We ran PBEsol on tetragonal ordered Mg0.2Cd0.8Se0.2S0.8 (space group I-4) and found that its transverse acoustic velocity vT in polycrystalline form is 1.940 km/s and its Debye temperature from elastic constants is 223.0 K. When BaSrFeTaO6 (space group F-43m) is calculated with PBE0 (remark: not the ground state), the transverse acoustic velocity vT in polycrystalline form is 3.697 km/s and the Debye temperature from elastic constants is 521.7 K.